Formula & System & Functional & Remark & Substrate work function before coating [eV] \\
\hline
bare Al(111) surface & ordered monolayer of the sulfonic acid C6H6O3S (R-SO3H → RSO3* + ½ H2, R = phenyl), coverage 3.63 molecules nm⁻², 1 per surface cell & optB88-vdW on rev-vdW-DF2 geometries & not checked against measurements; noisy by about 0.05 eV & 4.23 \\